DFT results

r2SCAN+rVV10 predicts that the reaction SiH4(g) → SiH3* + H* (dissociative adsorption) at the two atoms of one dimer (bare As and bare As) on clean AlAs(001)-c(4×4)β (the dimer is the middle one of its block, 1.28 nm² cell) (remark: other bonds change too) has a zero-point correction to the reaction energy (from the separated reactants to the product) of 0.01 eV.